4H-SiC in P63mc, interstitial Ag, net spin 0 μB at charge +1 and 1 μB at charge 0 by DFT (r2SCAN) (remark: one charge is never the lowest (negative U); one vibration describes it poorly; from an extrapolated curve; such barriers missed their lab check, and real ones can be far lower) => classical electron trapping barrier from configuration-coordinate potential energy curves, defect charge +1 before capture 0.23 eV, electron capture barrier from Marcus theory (initial charge state +1) 0.03 eV, Marcus barrier for hole capture in charge state 0 0.17 eV
beta-Si3N4 in P63/m, interstitial Rh, net spin 0 μB at charge -1 and 1 μB at charge -2 by DFT (r2SCAN) (remark: one charge is never the lowest (negative U); such barriers missed their lab check, and real ones can be far lower) => classical electron trapping barrier from configuration-coordinate potential energy curves, defect charge -1 before capture 0.14 eV
ZnGaInO4 in P2/m, oxygen-site vacancy complexed with nitrogen at the oxygen position, in the cation-ordered cell, at one O site with 2 Ga and 2 Zn nearest neighbours (average bond 2.03 Å) and another O site with 3 In and 1 Zn nearest neighbours (average bond 2.12 Å), spin moment 1 μB for charge +2 and 0 μB for charge +1, with the charge-+1 state metastable by DD-r2SCAN (remark: the pair isn't bound at some charges; such barriers missed their lab check, and real ones can be far lower) => classical electron trapping barrier from configuration-coordinate potential energy curves, defect charge +2 before capture 0.18 eV, electron capture barrier from Marcus theory (initial charge state +2) 0.11 eV, classical activation energy for hole capture at charge +1, from the CC diagram 0.34 eV, Marcus barrier for hole capture in charge state +1 0.25 eV
monoclinic HfO2 in P2_1/c, hydrogen interstitial complexed with scandium at the hafnium position, net magnetization 1 μB (q = -1), 0 μB (q = -2) by DFT (r2SCAN) (remark: one charge is never the lowest (negative U); the pair isn't bound at some charges; one vibration describes it poorly; such barriers missed their lab check, and real ones can be far lower) => classical electron trapping barrier from configuration-coordinate potential energy curves, defect charge -1 before capture 0.28 eV
α-quartz SiO2 in P3221, C on O's site, net spin 1 μB at charge -1 and 0 μB at charge -2 by DFT (r2SCAN) (remark: one vibration describes it poorly; such barriers missed their lab check, and real ones can be far lower) => classical electron trapping barrier from configuration-coordinate potential energy curves, defect charge -1 before capture 0.19 eV, electron capture barrier from Marcus theory (initial charge state -1) 0.00 eV, Marcus barrier for hole capture in charge state -2 1.07 eV
wurtzite GaN in P63mc, interstitial Ir, net spin 1 μB at charge 0 and 0 μB at charge -1 by DD-r2SCAN (remark: such barriers missed their lab check, and real ones can be far lower) => classical electron trapping barrier from configuration-coordinate potential energy curves, defect charge 0 before capture 0.02 eV, electron capture barrier from Marcus theory (initial charge state 0) 0.02 eV, Marcus barrier for hole capture in charge state -1 1.92 eV
diamond cubic Si in Fd-3m, interstitial Ca, net spin 1 μB at charge +1 and 2 μB at charge 0 by HISS (remark: the spin is unsure; depends on the cell's size; from an extrapolated curve; such barriers missed their lab check, and real ones can be far lower) => classical electron trapping barrier from configuration-coordinate potential energy curves, defect charge +1 before capture 0.01 eV